First-principles data

When an isolated pair of neutral Br and Nb atoms (lowest electronic state found, spin-unrestricted) is calculated with scalar-relativistic r²SCAN, the expectation value of the S² operator with the atoms 1.3 Å apart is 1.01, the expectation value of the S² operator with the atoms 1.4 Å apart is 1.01, the expectation value of the S² operator with the atoms 1.5 Å apart is 1.01, the expectation value of the S² operator with the atoms 1.6 Å apart is 1.01, the expectation value of the S² operator with the atoms 1.8 Å apart is 6.01 and the expectation value of the S² operator with the atoms 2 Å apart is 6.01.
We ran rev-vdW-DF2//r²SCAN+rVV10 on the etch step H(g) → H (on its neighbour Si), with none of the surface's bonds parted (the first reaction of H• near the Si-Si back bond of (*Si)3SiH) on Si(111) with one H on each top Si atom (1.15 nm^2 surface supercell) (remark: not checked against measurements) and found that its ΔE_rxn (separated reactants → product) is -0.59 eV.
When polar o-HfO2 with 6.25% of the cations replaced by Al and 1.56% of the O sites left vacant as compensation (film constrained in plane to the (111) net of the polar phase, biaxially strained by -1%, own lowest-energy orientation, alloy modeled by one Hf30Al2O63 SQS) is calculated with r²SCAN+rVV10 (remark: not checked against measurements), the smallest of the three pseudocubic lattice parameters is 4.990 angstrom, the median of the three pseudocubic lattice parameters is 5.007 angstrom and the longest pseudocubic lattice parameter is 5.201 angstrom.
We ran PBEsol ΔSCF on HSE06 geometries on a Ge atom (bonded to 3 Si at 2.34 to 2.35 Å and 1 Ge at 2.39 Å; 2.0 Å into the Si0.5Ge0.5 from the Si0.5Ge0.5/SiO2 interface at the channel's upper face) in a stack of HfO2/SiO2 on (001) Si0.5Ge0.5 coherently strained to silicon (remark: atoms' shifts narrowly missed their lab check; one small model of the interface; the alloy is an ordered stand-in) and found that its Ge 2p binding energy shift relative to the average inside the Si0.5Ge0.5 layer is -0.22 eV, its Ge 2p core-level shift in the initial-state approximation, referenced to the mean line inside the Si0.5Ge0.5 is -0.30 eV and its electronic relaxation contribution to the Ge 2p BE shift from the average over interior germanium atoms of the Si0.5Ge0.5 is 0.08 eV.
When InCl2(OH2) → InCl2 + H2O (gas phase) is calculated with ωB97M-V//ωB97X-D3(BJ) (remark: not checked against measurements), the bond dissociation energy (BDE) at 0 K is 0.64 eV.
We ran GGA-PBEsol on C-doped Rh(111)/bcc Ta(110) coincidence interface (area per solute 0.75 nm², surface cell ratio 6:5, relative rotation 19.5°, residual Ta strain -0.4% / -2.4%) (remark: not checked against measurements; an idealized interface, with no sites tried inside the Ta) and found that its energy change on moving the solute from an interstitial site in bulk Rh to the most stable segregation site is -0.84 eV.
When the etch step HF(g) → F (on 1 Si) + H (on 1 N), with the surface's N-Si parted (HF splitting its H-F bond, starting over Si and N) on pristine β-Si3N4(10-10) (supercell cross-section 1.32 nm²) is calculated with r²SCAN+rVV10 (remark: the product has a lower form; charges from the smooth valence density), the total Bader charge of the gas-derived atoms in the adsorbed product state is -0.33 e.
We ran LAK on r²SCAN geometries on an O atom (bonded to 2 In, 1 Ga and 1 Zn at 1.83 to 2.39 Å) in amorphous In-Ga-Zn oxide (In:Ga:Zn = 2:2:1) (defect-free, quenched sample 4) (remark: such values missed their lab check; a learned potential made the glass) and found that its oxygen-17 quadrupolar coupling C_Q is 4.19 MHz.
When MoO2Cl2 adsorbed on a full inhibitor layer of bis(dimethylamino)dimethylsilane (bound by SiMe2(NMe2)2 + H* → SiC4H12N* + C2H7N; 3.1 per nm²), less one molecule per cell, on amorphous Ta2O5 with 4.7 OH per nm² (1.27 nm² cell) is calculated with optB88-vdW//r²SCAN+rVV10 (remark: not checked against measurements; a better pose may have been missed; one patch of a glass that a learned potential made; the slab has a lower form), the adsorption energy for molecular (undissociated) adsorption, negative if favourable is -0.58 eV.
When polar orthorhombic HfO2 (space group Pca2_1) with 6.25% of the cations replaced by V and 3.12% of the anions replaced by N (zero stress, single Hf30V2O62N2 SQS, homogeneous polarization switching via the tetragonal phase) is calculated with r²SCAN (remark: not checked against measurements), the transition-state energy for polarization switching, relative to the initial polar state is 72.9 meV per formula unit, the energy of the polarization-reversed state with respect to the starting state, for a fixed dopant arrangement is 9.8 meV per formula unit and the spontaneous polarization P_s (half the switched charge along c) is 47.4 μC/cm².
We ran HSE06 on r²SCAN+rVV10 geometries on AlN:Er (4.17 cat%), layered hexagonal structure with the layers fixed flat (unstressed, disorder represented by a single Al46Er2N48 quasirandom cell) (remark: not checked against measurements) and found that its energy relative to the wurtzite phase is 218.1 meV per formula unit.
When the breaking of the Si-O bond in a cluster model of SiO2, Si(OH)3-OSiH3, on reaction with HF in the aqueous phase (no further explicit waters, etchant at 1 mol/L, associative path) is calculated with r²SCAN-D4/SMD//B3LYP-D4 (remark: this method missed its lab check), the Gibbs free energy of activation ΔG‡ at 25 °C for the greatest climb from the reactants or any previously reached minimum is 89.9 kJ/mol and the log10 of the per-bond transition state theory rate in s⁻¹ at 25 °C in 1 M etchant is -3.0.
When the gas-phase reaction Zr(SiH3)(OMe)3 → Zr(SiH3)(OMe)2 + OMe is calculated with PBE0-D3(BJ) (remark: not checked against measurements), the bond strength as the dissociation enthalpy at T = 298 K is 478.9 kJ/mol and the reaction entropy change at 298 K, 1 bar is 171 J/(mol K).
When SiIN(C(CH3)(NCH3))(CH3) adsorbed on a silicon-terminated NiSi2(111) slab is calculated with r²SCAN+rVV10//rev-vdW-DF2 (remark: the same calculation in rev-vdW-DF2 missed its lab check), the E_form relative to CH4, NH3, SiH4, HI and H2 gases is 2.36 eV.
We ran r²SCAN+rVV10//rev-vdW-DF2 on CH3C(CH3)NCCHN adsorbed on the Al/Co-terminated CoAl(110) surface (remark: the same calculation in rev-vdW-DF2 missed its lab check; the energy of spin polarization is rev-vdW-DF2's; the slab's lower magnetic state isn't used) and found that its formation energy relative to CH4(g), NH3(g) and H2(g) is 5.18 eV.
We ran ωB97M-V//ωB97X-D3(BJ) on gaseous GeCl2(NMe2) (name: dichloro(dimethylamido)germanium) and found that its N 2p character of the excess-electron orbital in the relaxed anion is 62 %, its H 1s character of the excess-electron orbital in the relaxed anion is 15 %, its Ge 4p character of the excess-electron orbital in the relaxed anion is 9 %, its Cl 3p character of the excess-electron orbital in the relaxed anion is 7 % and its r_rms (added-electron orbital, anion at its optimized geometry) is 1.8 angstrom.
When CH3CH(a) → CH3C(a) + H(a) on the Mo(111) facet is calculated with rev-vdW-DF2, the carbon-hydrogen distance in the activated complex (bond being broken) is 1.38 angstrom, the magnitude of the imaginary frequency at the transition state in the rigid-slab approximation is 570 cm-1, the q_Bader(ads) at the TS is -1.02 e and the ZPE difference between transition state and initial state is -0.12 eV.
When V_N near the a-Al2O3/a-Si3N4 interface (site with 2 Al and 2 Si neighbors in amorphous Si3N4, 0.2 Å away from interface 2) is calculated with HSE (remark: one site in one model; the defect moves or rebonds away from this site; includes a wider rearrangement of the stack; not converged with the cell's size; this method missed its lab check), the +3/0 trap level above the valence band edge of amorphous Si3N4 is 1.86 eV, the trap level (+3/0) below E_C of a-Si3N4 is 2.58 eV, the +3/0 trap level above the valence band edge of amorphous Al2O3 is 4.01 eV and the trap level (+3/0) below E_C of a-Al2O3 is 1.43 eV.
When hafnium substituting for magnesium (HfMg) in rutile magnesium fluoride is calculated with r²SCAN, the Bader charge on Hf for defect charge state q = +2 is 2.94 e, the Bader charge on Hf for defect charge state q = +1 is 2.35 e, the Bader charge on Hf for defect charge state q = 0 is 1.78 e and the Bader charge on Hf for defect charge state q = -1 is 1.05 e.
We ran ωB97M-V//ωB97X-D3(BJ) on gaseous GeOBr (name: bromooxogermanium) (remark: spin-contaminated) and found that its ΔE for cation relaxation from the neutral equilibrium structure to a rearranged structure is -1.51 eV.
We ran r²SCAN+rVV10 on the etch step *OH + *OH → *O + H2O(g) (H2O forming from OH and a neighbouring OH; once the site has reacted with 2 HBr) on bare monoclinic ZrO2(-111) (1.33 nm² cell) (remark: not checked against measurements; other bonds change too; the initial surface may have a lower form) and found that its reaction energy to the separated products, at the best site found is 1.37 eV.
We ran rev-vdW-DF2 with HSE06 band edges on manganese substituting for copper (MnCu) in copper(I) oxide (Pn-3m, no. 224) (using elemental reference phases for the atomic chemical potentials) (remark: not checked against measurements) and found that its E_form (E_F at midgap) is -0.32 eV and its most stable charge state with the Fermi level at midgap is 1 e.
When one Nb atom on a free-standing 1H-WS2 monolayer with a top-bottom S vacancy pair at the closest possible separation is calculated with HSE06+rVV10 on r²SCAN+rVV10 geometries (remark: not checked against measurements), the E_b for penetration through the sheet, from the landing site is 3.99 eV.
When an In atom (bonded to 5 O; 3.26 Å from the defect) at interstitial H (charge -1; as a hydroxyl; nearest metals In at 2.5 Å, Zn at 2.6 Å, In at 2.7 Å, In at 2.9 Å and In at 2.9 Å) in a-InZnO (In:Zn = 2:1) is calculated with LAK on r²SCAN geometries (remark: such values missed their lab check, which had only other elements; a learned potential made the glass; it may ionize in a larger cell; metals trap two of the electrons, and in HSE06 such forms are almost never as stable as charge +1; includes a lasting rearrangement of the glass), the ¹¹⁵In quadrupolar coupling constant C_Q is -132 MHz.